Calculated properties

formula; space group; functional; result
Cu4Hg2Zn; R-3, #148; a learned potential, quasi-harmonic to first order, on a structure that the potential relaxed and DFT didn't; "direction-averaged linear CTE at 300 K (MLIP) 22.8 10⁻⁶/K; thermodynamic Grüneisen parameter at 300 K computed with a machine-learned interatomic potential 2.63; thermal pressure coefficient αK_T at 300 K (MLIP) 7.20 MPa/K; lattice thermal expansion coefficient (1/a)(da/dT) at 300 K with an ML potential 23.0 10⁻⁶/K; coefficient of thermal expansion in the b direction at 300 K calculated with a machine learning interatomic potential 23.0 10⁻⁶/K; axial thermal expansivity (1/c)(dc/dT) at 300 K from an ML potential 22.4 10⁻⁶/K"
CoPdAl2; Fm-3m, #225; a learned potential, quasi-harmonic to first order, on a structure that the potential relaxed and DFT didn't; "direction-averaged linear CTE at 300 K (MLIP) 11.6 10⁻⁶/K; mean αL (ML potential, 300–1000 K) 12.4 10⁻⁶/K; thermodynamic Grüneisen parameter at 300 K computed with a machine-learned interatomic potential 1.95; thermal pressure coefficient αK_T at 300 K (MLIP) 5.63 MPa/K; lattice thermal expansion coefficient (1/a)(da/dT) at 300 K with an ML potential 11.6 10⁻⁶/K; coefficient of thermal expansion in the b direction at 300 K calculated with a machine learning interatomic potential 11.6 10⁻⁶/K"
PmPd5P; P4/mmm, #123; a learned potential, quasi-harmonic to first order, on a structure that the potential relaxed and DFT didn't; "direction-averaged linear CTE at 300 K (MLIP) 10.9 10⁻⁶/K; mean αL (ML potential, 300–1000 K) 11.3 10⁻⁶/K; thermodynamic Grüneisen parameter at 300 K computed with a machine-learned interatomic potential 2.10; thermal pressure coefficient αK_T at 300 K (MLIP) 5.07 MPa/K; lattice thermal expansion coefficient (1/a)(da/dT) at 300 K with an ML potential 11.3 10⁻⁶/K; coefficient of thermal expansion in the b direction at 300 K calculated with a machine learning interatomic potential 11.3 10⁻⁶/K"
La2CeZr2W3N12; I41/acd, #142; a learned potential, quasi-harmonic to first order, on a structure that the potential relaxed and DFT didn't; "direction-averaged linear CTE at 300 K (MLIP) 6.2 10⁻⁶/K; mean αL (ML potential, 300–1000 K) 7.1 10⁻⁶/K; thermodynamic Grüneisen parameter at 300 K computed with a machine-learned interatomic potential 1.42; thermal pressure coefficient αK_T at 300 K (MLIP) 3.11 MPa/K; lattice thermal expansion coefficient (1/a)(da/dT) at 300 K with an ML potential 6.4 10⁻⁶/K; coefficient of thermal expansion in the b direction at 300 K calculated with a machine learning interatomic potential 6.4 10⁻⁶/K"